Simulation summary

trigonal ordered W0.5Mo0.5Se0.5S1.5 (space group P3m1); r²SCAN+rVV10; modulus of rigidity (G) 40.5 GPa; E 98.2 GPa; Poisson ratio 0.21; volumetric mass density 6.73 g cm⁻³; bulk modulus −V(∂P/∂V) 40.6 GPa; universal anisotropy index A^U 5.4
hexagonal beryllium monoxide (space group P6_3/m); r²SCAN; modulus of rigidity (G) 106 GPa; E 267 GPa; Poisson ratio 0.25; volumetric mass density 2.57 g cm⁻³; bulk modulus −V(∂P/∂V) 180 GPa; universal anisotropy index A^U 0.07; vs observed: BeO (P63mc): shear modulus 143 GPa (density 2.84 g/cm3, not fully dense), Young's modulus 310 GPa (ceramic, 98% BeO), Poisson's ratio 0.26 (ceramic), density 3 g/cm³ (fiber), bulk modulus 214 GPa (ultrasonics)
rhombohedral Cu3Mg2Zn (space group R-3m); r²SCAN; modulus of rigidity (G) 44.4 GPa; E 116 GPa; Poisson ratio 0.30; volumetric mass density 5.84 g cm⁻³; bulk modulus −V(∂P/∂V) 98.0 GPa; universal anisotropy index A^U 0.27
monoclinic xenon(II) fluoride nitrate (space group P2_1/c); r²SCAN+rVV10; modulus of rigidity (G) 8.4 GPa; E 21.4 GPa; Poisson ratio 0.28; volumetric mass density 3.74 g cm⁻³; bulk modulus −V(∂P/∂V) 16.1 GPa; universal anisotropy index A^U 0.31
triclinic C7H6N6O6 (space group P-1); r²SCAN+rVV10; modulus of rigidity (G) 7.9 GPa; E 21.0 GPa; Poisson ratio 0.33; volumetric mass density 1.88 g cm⁻³; bulk modulus −V(∂P/∂V) 18.2 GPa; universal anisotropy index A^U 3.5
SrZr(BO3)2 (space group R-3); r²SCAN; modulus of rigidity (G) 48.4 GPa; E 127 GPa; Poisson ratio 0.31; volumetric mass density 4.02 g cm⁻³; bulk modulus −V(∂P/∂V) 102 GPa; universal anisotropy index A^U 2.0
dhcp samarium metal; r²SCAN; modulus of rigidity (G) 20.3 GPa; E 51.4 GPa; Poisson ratio 0.26; volumetric mass density 7.38 g cm⁻³; bulk modulus −V(∂P/∂V) 36.0 GPa; universal anisotropy index A^U 0.14; vs observed: Sm (rhombohedral, R-3m): density 7.52 g/cm³ (298 K); Sm (α, R-3m): shear modulus 19.5 GPa (298 K), bulk modulus 37.8 GPa (298 K); Sm (α-Sm type, R-3m): Young's modulus 49.7 GPa (298 K); Sm (α-Sm, R-3m): Poisson's ratio 0.274
Ba4RhO6 (space group R-3c); r²SCAN; modulus of rigidity (G) 39.6 GPa; E 103 GPa; Poisson ratio 0.30; volumetric mass density 6.51 g cm⁻³; bulk modulus −V(∂P/∂V) 85.3 GPa; universal anisotropy index A^U 0.14
tetragonal Ni9Sc2W (space group P4/mmm); r²SCAN; modulus of rigidity (G) 92.1 GPa; E 238 GPa; Poisson ratio 0.29; volumetric mass density 9.17 g cm⁻³; bulk modulus −V(∂P/∂V) 189 GPa; universal anisotropy index A^U 0.30
Sc2HfFe9 (space group R-3m); r²SCAN; modulus of rigidity (G) 75.1 GPa; E 190 GPa; Poisson ratio 0.27; volumetric mass density 7.57 g cm⁻³; bulk modulus −V(∂P/∂V) 135 GPa; universal anisotropy index A^U 0.10
HfRuPtAl (space group I-4m2); r²SCAN; modulus of rigidity (G) 97.1 GPa; E 253 GPa; Poisson ratio 0.30; volumetric mass density 13.3 g cm⁻³; bulk modulus −V(∂P/∂V) 212 GPa; universal anisotropy index A^U 0.47
tetragonal HfSnZr (space group P4/nmm); r²SCAN; modulus of rigidity (G) 37.9 GPa; E 102 GPa; Poisson ratio 0.34; volumetric mass density 9.46 g cm⁻³; bulk modulus −V(∂P/∂V) 108 GPa; universal anisotropy index A^U 2.5
orthorhombic Au4Si4Y3 (space group Immm); r²SCAN; modulus of rigidity (G) 60.8 GPa; E 156 GPa; Poisson ratio 0.28; volumetric mass density 8.96 g cm⁻³; bulk modulus −V(∂P/∂V) 117 GPa; universal anisotropy index A^U 0.17
tetragonal AgAuCaSi2 (space group I-4m2); r²SCAN; modulus of rigidity (G) 44.8 GPa; E 116 GPa; Poisson ratio 0.30; volumetric mass density 7.06 g cm⁻³; bulk modulus −V(∂P/∂V) 94.8 GPa; universal anisotropy index A^U 0.29
monoclinic AlMg11Y (space group C2/m); r²SCAN; modulus of rigidity (G) 33.5 GPa; E 80.1 GPa; Poisson ratio 0.20; volumetric mass density 2.15 g cm⁻³; bulk modulus −V(∂P/∂V) 44.1 GPa; universal anisotropy index A^U 0.11
Na4MgSi2Te6 (space group C2); r²SCAN+rVV10; modulus of rigidity (G) 16.4 GPa; E 40.6 GPa; Poisson ratio 0.24; volumetric mass density 4.13 g cm⁻³; bulk modulus −V(∂P/∂V) 25.9 GPa; universal anisotropy index A^U 0.27